compound, symmetry, case, functional, net spin moment of the cell [μB], largest spin moment on one atom [μB]
kyanite (Al₂SiO₅), "P1̄, triclinic", "substitutional vanadium on the silicon site (site 2 of 2), 1/4 substitution", rSCAN, 1, 0.937
InHF2, P4/mmm, "O substituting for F, 6.25% O", DFT-LDA, 0.926, 0.877